Computed values

Q: What does LAK ΔSCF on r2SCAN geometries give for a Zn atom (neighbours O at 1.90, 1.98 and 2.05 Å; H at 1.63 Å; nearest metal In at 3.26 Å; 1.63 Å from the defect) at an O vacancy holding two H (charge 0; as two H on metals; the missing O was bonded to 1 In, 1 Ga and 1 Zn; nearest metals Zn at 2.6 Å, In at 2.6 Å, Ga at 2.7 Å, Zn at 2.9 Å and Zn at 3.2 Å) in amorphous InGaZnO4 of low density (5.53 g/cm³) (remark: not checked against measurements; a learned potential made the glass)?
A: The Zn 2p BE shift vs. mean Zn BE of the defect-free film is -0.15 eV.

Task: estimate the HSE06 ΔSCF on r2SCAN geometries result for a Zn atom (neighbours O at 1.93, 2.01, 2.09 and 2.17 Å; nearest metal Zn at 2.92 Å; 2.03 Å from the defect) at an O vacancy (charge +2; the missing O was bonded to 1 In, 1 Ga and 2 Zn; nearest metals Zn at 2.0 Å, Zn at 2.3 Å, In at 2.6 Å, Ga at 2.9 Å and Ga at 3.2 Å) in amorphous InGaZnO_x (In/Ga/Zn molar ratio 5/1/3) (remark: not checked against measurements; a learned potential made the glass; includes a lasting rearrangement of the glass; without the cell's charged background, about 0.2 eV higher per unit of positive charge).
Answer: Zn 2p BE shift vs. mean Zn BE of the defect-free film 0.52 eV

Task: estimate the LAK ΔSCF on r2SCAN geometries result for a Zn atom (neighbours O at 1.93, 1.96, 2.16 and 2.30 Å; H at 1.63 Å; nearest metal Zn at 2.55 Å; 1.63 Å from the defect) at interstitial H (charge -1; as H on metal; nearest metals Zn at 1.6 Å, Zn at 1.8 Å, Zn at 1.8 Å, Zn at 2.5 Å and Zn at 3.3 Å) in amorphous indium zinc oxide with an atomic In:Zn ratio of 1:3 (remark: not checked against measurements; a learned potential made the glass; usually not the lowest form at this charge; without the cell's charged background, about 0.2 eV higher per unit of positive charge).
Answer: Zn 2p BE shift vs. mean Zn BE of the defect-free film -0.03 eV

Q: What does LAK ΔSCF on r2SCAN geometries give for a Zn atom (neighbours O at 1.89, 1.95 and 1.99 Å; H at 1.76 Å; nearest metal Zn at 2.77 Å; 1.76 Å from the defect) at an O vacancy holding one H (charge -1; as H on metal; the missing O was bonded to 2 In and 1 Zn; nearest metals In at 1.6 Å, In at 2.1 Å, In at 2.2 Å, Zn at 2.6 Å and Zn at 3.1 Å) in amorphous InGaZnO_x (In/Ga/Zn molar ratio 3/1/1) (remark: not checked against measurements; a learned potential made the glass; it may ionize in a larger cell; metals trap two of the electrons, and in HSE06 such forms are almost never as stable as charge +1; without the cell's charged background, about 0.2 eV higher per unit of positive charge)?
A: The Zn 2p BE shift vs. mean Zn BE of the defect-free film is 0.86 eV.

Q: What does HSE06 ΔSCF on r2SCAN geometries give for In replacing Zn adjacent to N replacing O in wurtzite ZnO (charge 0, atom: Zn with 1 N at 1.93 Å and 3 O at 1.99 to 2.00 Å, 1.9 Å from the defect) (remark: such values missed their lab check, which had only other elements)?
A: The Zn 2p binding energy shift with respect to the pristine bulk is -0.48 eV.

Q: What does r2SCAN ΔSCF give for a Zn atom (neighbours O at 1.95, 1.99, 2.01 and 2.06 Å; H at 1.86 Å; nearest metal Zn at 2.85 Å; 1.86 Å from the defect) at interstitial H (charge -1; as H on metal; nearest metals Zn at 1.9 Å, In at 2.0 Å, In at 2.2 Å, Zn at 3.2 Å and Ga at 3.3 Å) in amorphous In-Ga-Zn oxide (In:Ga:Zn = 5:1:6) (remark: not checked against measurements; a learned potential made the glass; usually not the lowest form at this charge; without the cell's charged background, about 0.2 eV higher per unit of positive charge)?
A: The Zn 2p BE shift vs. mean Zn BE of the defect-free film is -0.16 eV.

Task: estimate the r2SCAN ΔSCF result for a Zn atom (with a share of the trapped electrons; neighbours O at 1.96, 2.00 and 2.04 Å; nearest metal Ga at 2.46 Å; 1.52 Å from the defect) at an O vacancy (charge 0; the missing O was bonded to 1 In, 1 Ga and 2 Zn; nearest metals Ga at 1.5 Å, Zn at 1.5 Å, Zn at 2.3 Å, In at 2.7 Å and Ga at 3.4 Å) in amorphous InGaZnO_x (In/Ga/Zn molar ratio 1/3/2) (remark: not checked against measurements; a learned potential made the glass).
Answer: Zn 2p BE shift vs. mean Zn BE of the defect-free film -0.10 eV

Task: estimate the HSE06 ΔSCF on r2SCAN geometries result for a Zn atom (neighbours O at 1.96, 2.00 and 2.01 Å; H at 1.70 Å; nearest metal Zn at 2.87 Å; 1.7 Å from the defect) at an O vacancy holding one H (charge +1; as H on metal; the missing O was bonded to 1 In and 4 Zn; nearest metals Zn at 1.8 Å, Zn at 2.2 Å, In at 2.2 Å, Zn at 2.6 Å and Zn at 2.7 Å) in amorphous indium zinc oxide with an atomic In:Zn ratio of 1:5 (remark: not checked against measurements; a learned potential made the glass; without the cell's charged background, about 0.2 eV higher per unit of positive charge).
Answer: Zn 2p BE shift vs. mean Zn BE of the defect-free film 0.28 eV